First-principles data

glassy GeSbTe (atomic ratio Ge:Sb:Te = 11:25:64) / r2SCAN+rVV10 (remark: a learned potential made the glass) / volumetric mass density: 5.752 g cm⁻³ / modulus of elasticity: 22.9 GPa / average coordination number: 2.67 / bond length (mean): 2.834 Å / per-atom formation energy: 0.0198 eV per atom
glassy Al12.9Hf11.9Ta9.2O66 / r2SCAN+rVV10 (remark: a learned potential made the glass) / volumetric mass density: 7.028 g cm⁻³ / modulus of elasticity: 130 GPa / average coordination number of the cations: 5.57 / bond length (mean): 1.977 Å / per-atom formation energy: -3.33 eV per atom
glassy Sn20.6Ga9.3Zn7.5O62.6 / r2SCAN+rVV10 (remark: a learned potential made the glass) / volumetric mass density: 6.105 g cm⁻³ / modulus of elasticity: 117 GPa / average coordination number of the cations: 5.25 / bond length (mean): 2.017 Å / per-atom formation energy: -1.77 eV per atom
glassy Si22.7Y14.5O54N8.8 / r2SCAN+rVV10 (remark: a learned potential made the glass) / volumetric mass density: 3.724 g cm⁻³ / modulus of elasticity: 101 GPa / average coordination number of the cations: 5.00 / bond length (mean): 1.999 Å / per-atom formation energy: -3.03 eV per atom
glassy Hf18.5La9.4Zr7O65.1 / r2SCAN+rVV10 (remark: a learned potential made the glass) / volumetric mass density: 7.736 g cm⁻³ / modulus of elasticity: 127 GPa / average coordination number of the cations: 6.57 / bond length (mean): 2.228 Å / per-atom formation energy: -3.75 eV per atom
amorphous Zr52Sr33La15 oxynitride with 43% N / r2SCAN+rVV10 (remark: a learned potential made the glass) / volumetric mass density: 5.163 g cm⁻³ / modulus of elasticity: 87.7 GPa / average coordination number of the cations: 5.62 / bond length (mean): 2.353 Å / per-atom formation energy: -2.60 eV per atom
glassy In16.4Sn9.4Al8.6Zn4.7O60.9 / r2SCAN+rVV10 (remark: a learned potential made the glass) / volumetric mass density: 5.961 g cm⁻³ / modulus of elasticity: 117 GPa / average coordination number of the cations: 5.34 / bond length (mean): 2.050 Å / per-atom formation energy: -2.05 eV per atom
glassy Hf19.2Lu17O63.8 / r2SCAN+rVV10 (remark: a learned potential made the glass) / volumetric mass density: 9.338 g cm⁻³ / modulus of elasticity: 136 GPa / average coordination number of the cations: 6.27 / bond length (mean): 2.169 Å / per-atom formation energy: -3.76 eV per atom
glassy GaGeSe (atomic ratio Ga:Ge:Se = 17:16:67) / r2SCAN+rVV10 (remark: a learned potential made the glass) / volumetric mass density: 4.380 g cm⁻³ / modulus of elasticity: 21.9 GPa / average coordination number: 2.81 / bond length (mean): 2.403 Å / per-atom formation energy: -0.337 eV per atom
glassy GeSbTe (atomic ratio Ge:Sb:Te = 18:11:71) / a learned potential / volumetric mass density: 5.583 g cm⁻³ / atomic number density ρ0: 28.72 atoms/nm³ / average coordination number: 2.774
melt-quenched amorphous FeCoB (atomic ratio Fe:Co:B = 48:39:13) / DFT-r2SCAN (remark: a learned potential made the glass) / volumetric mass density: 7.903 g cm⁻³ / average coordination number: 12.4 / bond length (mean): 2.492 Å / per-atom formation energy: 0.0319 eV per atom
glassy Zn20Zr12Hf8O60 / r2SCAN+rVV10 (remark: a learned potential made the glass) / volumetric mass density: 6.414 g cm⁻³ / modulus of elasticity: 113 GPa / average coordination number of the cations: 5.28 / bond length (mean): 2.065 Å / per-atom formation energy: -2.80 eV per atom
glassy Si33.7Al3.7O41.9N20.7 / r2SCAN+rVV10 (remark: a learned potential made the glass) / volumetric mass density: 2.699 g cm⁻³ / modulus of elasticity: 132 GPa / average coordination number of the cations: 4.01 / bond length (mean): 1.686 Å / per-atom formation energy: -2.25 eV per atom
glassy GeTe (atomic ratio Ge:Te = 38:62) / r2SCAN+rVV10 (remark: a learned potential made the glass) / volumetric mass density: 5.413 g cm⁻³ / modulus of elasticity: 22.2 GPa / average coordination number: 2.75 / bond length (mean): 2.692 Å / per-atom formation energy: 0.0589 eV per atom
glassy Si19.9Zr8.5Al7.1O58N6.4 / r2SCAN+rVV10 (remark: a learned potential made the glass) / volumetric mass density: 3.216 g cm⁻³ / modulus of elasticity: 98.7 GPa / average coordination number of the cations: 4.54 / bond length (mean): 1.826 Å / per-atom formation energy: -2.93 eV per atom
amorphous Hf52La30Ti18 oxide / r2SCAN+rVV10 (remark: a learned potential made the glass) / volumetric mass density: 7.506 g cm⁻³ / modulus of elasticity: 113 GPa / average coordination number of the cations: 6.47 / bond length (mean): 2.216 Å / per-atom formation energy: -3.68 eV per atom